DFT results

## Si-O bond breaking (Al silicate cluster: Si(OH)3-OAl(OH)2(H2O), etching species: OH⁻, solvent: water), 3 further explicit waters, etchant at 1 mol/L, associative path
PBE0-D3(BJ)/SMD//B3LYP-D4 results
remark: this method missed its lab check; includes the metal's uptake of water; the metal may hold too few waters; forms with a further bridge, which can be much lower, were left out
Gibbs energy of the reactant complex relative to the separated reactants (25 °C): -78.2 kJ/mol
Gibbs energy of the first transition state relative to the separated reactants (Si-O forms and 2 H transfers, 25 °C): 35.6 kJ/mol
Gibbs energy of the intermediate relative to the separated reactants (adduct, 25 °C): -10.6 kJ/mol
Gibbs energy of the second transition state relative to the separated reactants (Si-O breaks, 25 °C): -8.0 kJ/mol
Gibbs energy of the product complex relative to the separated reactants (25 °C): -54.1 kJ/mol

## HF-induced Si–N bond scission at the Si(OH)2-NH unit of the silicon nitride model ring Si(OH)2NH(SiH2NH)2 in water, 3 further explicit waters, etchant at 1 mol/L, associative path
r2SCAN-D4/SMD//B3LYP-D4 results
remark: this method missed its lab check
Gibbs energy of the reactant complex relative to the separated reactants (25 °C): 19.6 kJ/mol
Gibbs energy of the first transition state relative to the separated reactants (Si-F forms, 25 °C): 36.0 kJ/mol
Gibbs energy of the intermediate relative to the separated reactants (adduct, 25 °C): -8.0 kJ/mol
Gibbs energy of the second transition state relative to the separated reactants (Si-N breaks, 25 °C): -6.5 kJ/mol
Gibbs energy of the product complex relative to the separated reactants (25 °C): -49.4 kJ/mol

## solution-phase oxidation by HO2⁻ of the Si–Sn linkage in SiH2(OH)–SnH3 (a cluster mimicking SiGeSn, with water as solvent), 3 further explicit waters, etchant at 1 mol/L, multistep oxidation
LC-ωPBE-D3(BJ)/SMD//B3LYP-D4 results
remark: this method missed its lab check
Gibbs energy of the reactant complex relative to the separated reactants (25 °C): -13.2 kJ/mol
Gibbs energy of the first transition state relative to the separated reactants (Si-O forms, 25 °C): 24.1 kJ/mol
Gibbs energy of the first intermediate relative to the separated reactants (adduct, 25 °C): -0.1 kJ/mol
Gibbs energy of the second transition state relative to the separated reactants (Si-Sn breaks, 25 °C): 19.7 kJ/mol
Gibbs energy of the second intermediate relative to the separated reactants (with the bond broken and a new group on the center, 25 °C): -23.8 kJ/mol
Gibbs energy of the third transition state relative to the separated reactants (Sn-O forms and O-O breaks, 25 °C): 31.7 kJ/mol

## Si(CH3)3–NHSiH3 + H2O (aqueous Si–N cleavage assisted by H3PO4, SiCN cluster model), 3 further explicit waters, etchant at 1 mol/L, direct path with no adduct
PBE0-D3(BJ)/SMD//B3LYP-D4 results
remark: this method missed its lab check
Gibbs energy of the reactant complex relative to the separated reactants (25 °C): 7.3 kJ/mol
Gibbs energy of the transition state relative to the separated reactants (Si-O forms, Si-N breaks and H transfer, 25 °C): 50.5 kJ/mol
Gibbs energy of the product complex relative to the separated reactants (25 °C): -26.2 kJ/mol